- a shorted capacitor of polar (Pca21) Hf0.5Zr0.5O2 (111) between Ir(111) electrodes, 6 cation planes thick, ordered alloy, fcc Ir strained to fit the film, abrupt single-domain model, polarization counted from cubic fluorite, with 1/2 F added for each outermost cation at its top interface, polarized away from the top interface, at the interface that the polarization points away from: r2SCAN+rVV10 (remark: not checked against measurements) areal density of contacts from the film's O to the electrode's Ir 8.8 per nm², shortest length of contacts from the film's O to the electrode's Ir 1.89 Å, mean length of contacts from the film's O to the electrode's Ir 2.08 Å, areal density of contacts from the film's F to the electrode's Ir 2.2 per nm², shortest length of contacts from the film's F to the electrode's Ir 2.34 Å, mean length of contacts from the film's F to the electrode's Ir 2.34 Å
- a shorted capacitor of tetragonal (P42/nmc) ZrO2 (100) between O-ended IrO2(100) electrodes, 8 cation planes thick, clamped to the polar phase's lattice, pseudocubic indices, fourfold axis in the plane along the polar phase's long axis, rutile IrO2 strained to fit the film, single domain, at the wider of its two interfaces: r2SCAN+rVV10 (remark: not checked against measurements; the film reconstructed here) areal density of contacts from the film's O to the electrode's Ir 7.5 per nm², shortest length of contacts from the film's O to the electrode's Ir 1.96 Å, mean length of contacts from the film's O to the electrode's Ir 1.99 Å, areal density of contacts from the film's Zr to the electrode's O 10.0 per nm², shortest length of contacts from the film's Zr to the electrode's O 2.06 Å, mean length of contacts from the film's Zr to the electrode's O 2.29 Å
- short-circuited IrO2(100)/Pca2_1-Hf0.5Zr0.5O2(001)/IrO2(100) heterostructure with each electrode terminated by its O plane, 8 cation planes thick, ordered alloy, rutile IrO2 strained to fit the film, abrupt single-domain model, polarization counted from cubic fluorite, with 1/2 O removed for each outermost cation at its top interface, polarized toward the top interface, at the interface that the polarization points away from: r2SCAN+rVV10 (remark: not checked against measurements; an electrode reconstructed; the film became distorted at an interface; the film reconstructed here) areal density of contacts from the film's O to the electrode's Ir 7.6 per nm², shortest length of contacts from the film's O to the electrode's Ir 1.87 Å, mean length of contacts from the film's O to the electrode's Ir 1.95 Å, areal density of contacts from the film's Zr to the electrode's O 5.0 per nm², shortest length of contacts from the film's Zr to the electrode's O 2.13 Å, mean length of contacts from the film's Zr to the electrode's O 2.36 Å